Calculated properties

Si3H8* → SiH3SiHSiH3* + H* elementary reaction on Si-terminated IrSi ((011) facet, axes b < a < c) with an F precoverage of 5.1 per nm², supercell area of 1.57 nm²
functional: RPBE//rev-vdW-DF2
remark: the saddle is mainly another motion than the bond's breaking; the clean surface's value is doubtful
TS energy shift, covered minus clean surface, gas-referenced: 0.04 eV

fluorinated β-Ga2O3(010), θ(F) = 11.6 nm⁻², ligand transfer F* + AlCl(CH3)2 → CH3* + AlFCl(CH3), which hands CH3 to a top Ga atom (originally bonded to 3 F and 2 O; already with 2 CH3 in place of as many F; already 2.8 Å from its original site), 1.37 nm² supercell
functional: HSE06-D3(BJ)//r²SCAN+rVV10
remark: not checked against measurements; other bonds change too; the surface is metastable, as it has a lower form
reaction energy from the separated reactants to the separated products: -0.43 eV

Ta4N3 (space group I4/mmm), gold hopping between interstitial positions, NaCl-derived structure with ordered structural vacancies
functional: DFT (r2SCAN)
Bader charge on Au in the most stable configuration: -1.26 e
magnetic moment of the gold atom in the minimum-energy configuration: 0 μ_B
relaxation volume Ω_rel of the lowest-energy state: 18.9 Å³
shortest Au-Ta distance in the lowest-energy state: 2.44 angstrom
shortest Au-N distance in the lowest-energy state: 3.07 angstrom

reaction CH3* → CH2* + H* on Al-terminated Al3Ti(110) precovered with 8.6 CH3 per nm², supercell area of 1.4 nm²
functional: harmonic transition-state theory on optB88-vdW//rev-vdW-DF2
remark: the same calculation in rev-vdW-DF2 missed its lab check on clean surfaces' barriers; the surface itself rearranges; the layer rearranges into a lower form than its reference; an adsorbed state may be short-lived; the layer has a lower arrangement that the search missed; the layer is metastable; only an estimate, as no saddle converged; may be too fast, as any rise to the separated fragments isn't counted
log10 k_b (s⁻¹ per site, unit coverages) at 300 °C: 3.2

ferroelectric orthorhombic hafnia, complex of an oxygen vacancy and a lanthanum substitutional on hafnium (V(O)–La(Hf)), lowest-energy configuration for each charge state
functional: hybrid DFT (HSE06)
remark: not checked against measurements
E(+1/0) - E_VBM: 3.95 eV
pressure coefficient of the (+1/0) transition level relative to the valence band maximum: 1 meV/GPa
pressure coefficient of the (+1/0) transition level relative to the conduction band, as depth below the CBM: 8 meV/GPa

hydroxylated (101) face of α-cristobalite SiO2 with 4.9 OH nm⁻² present as single silanols, those unreacted O-H bonds that were held in place (5 per cell) around the step O-HfCl3* + H2 → O-HfHCl2* + HCl (earlier: HfCl4 binds at O-H and loses Cl as HCl), 1.6 nm² surface cell
functional: finite-field PBEsol
remark: not checked against measurements; each bond is taken as a local mode
combined infrared band strength of their stretches prior to the step, for polarisation normal to the surface: 162 km/mol

gas-phase dissociative electron attachment e⁻ + CrO2H(NMe2) → CrO2H⁻ + NMe2
functional: B2GP-PLYP-D3(BJ)//ωB97X-D3(BJ)
remark: not checked against measurements; the double hybrid and the other functionals disagree
thermochemical threshold at 0 K: 1.82 eV

the reaction CH3CH2OH* → CH2CH2OH* + H* on Ru(0001) precovered with 5.9 Cl per nm², 1.02 nm² cell
functional: r²SCAN+rVV10//rev-vdW-DF2
remark: the same calculation in rev-vdW-DF2 missed its lab check on clean surfaces' barriers; the barrier may be too high, as the path starts above the reactants' lowest state
forward activation barrier from the adsorbed reactant: 0.82 eV
reverse E_a relative to isolated adsorbed products: 0.64 eV
TS energy shift, covered minus clean surface, gas-referenced: 0.12 eV

gaseous P(NCO)3, name: tris(isocyanato)phosphine
functional: G0W0@ωB97X-D3(BJ)//ωB97X-D3(BJ)
IE of occupied level 7, numbered from the top with degenerate levels merged: 17.0 eV
IE of occupied level 8, numbered from the top with degenerate levels merged: 17.9 eV
IE of occupied level 9, numbered from the top with degenerate levels merged: 19.3 eV

H-passivated Si(111) (one H per top Si) after 5.2 per nm² of H-to-Br exchange, one impact of a neutral 25 eV Ar atom, normal incidence, impact parameter 0.73 Å to Br (2.2 Å above the top) and 0.72 Å to Si (at the top), slab at 0 K
functional: r²SCAN+rVV10 on r²SCAN geometries
remark: not checked against measurements; one trajectory, not a mean
net energy change of the relaxed slab plus any departed species at rest, relative to the pristine slab and the free projectile: 4.43 eV

C_O + H near the interface of amorphous Al2O3 on amorphous InGaZnO4, z = 1.2 Å into amorphous InGaZnO4, with z = 0 at interface 1
functional: DFT (r2SCAN)
remark: one site in one model; includes a wider rearrangement of the stack; the passivant doesn't stay bonded at the defect; not checked against measurements
H binding energy at fixed charge state q = +2 (free-atom reference, positive = bound): 2.70 eV
H binding energy at fixed charge state q = +1 (free-atom reference, positive = bound): 2.83 eV

wurtzite AlN (space group P63mc), Mn on Al's site, charge 0, spin 2, about C3v symmetry
functional: PBEsol on HSE06 geometries
sum of Al atomic spin populations: 0.16 electrons
sum of Mn atomic spin populations: 3.49 electrons
sum of N atomic spin populations: 0.35 electrons

grain boundary diffusion of Ti in bcc W along the Σ5(310)[001] symmetric tilt boundary
functional: RPBE
remark: the same calculation in r2SCAN missed its lab check
[001] diffusion activation energy, migration plus any defect formation: 3.63 eV
[1-30] diffusion activation energy, migration plus any defect formation: 3.63 eV
minimum activation energy over directions, referenced to bulk diffusion: -1.35 eV
difference between grain-boundary and bulk activation energies plus segregation energy (lowest-barrier direction): -1.26 eV

wet-etch step hydrolysing the Ge-H bond of GeH(SiH3)2-H (SiGe cluster model) with water and assisting NH3, 3 additional explicit water molecules, 1 M etchant, direct pathway without adduct formation
functional: PBE0-D3(BJ)/SMD//B3LYP-D4
remark: this method missed its lab check; the change with temperature is unreliable; ωB97M-V's barriers for Ge and SiGe are far above those from measured etch rates
log₁₀(k_TST/s⁻¹) per bond (80 °C, [etchant] = 1 M): -8.5

amorphous InGaZnO4 (cooled at 3 K/ps), nearest metal to an H on metal at an O vacancy holding two H (charge 0)
functional: LAK on r²SCAN geometries
remark: such values missed their lab check, which had only other elements; a learned potential made the glass; some sites include a lasting rearrangement of the glass
average magnitude of C_Q = e²qQ/h for ¹¹⁵In over 7 sites where the species is In: 306 MHz
lower end of the range of ¹¹⁵In C_Q magnitudes at 7 indium sites: 154 MHz
upper end of the range of ¹¹⁵In C_Q magnitudes at 7 indium sites: 397 MHz
variability (1 SD) in the magnitude of the ¹¹⁵In QCC (C_Q) across 7 In-occupied sites: 90 MHz

rhodium metal (Rh) (space group Fm-3m), [1-12] step on the (110) surface, 1 ML high, unreconstructed
functional: DFT (PBEsol)
remark: the same calculation in r2SCAN+rVV10 missed its lab check; not converged with the slab's thickness or the k-mesh; sensitive to numerical error, as the lowest step costs so little
ratio of this step's formation energy per unit length to that of the step along [1-10]: 112.23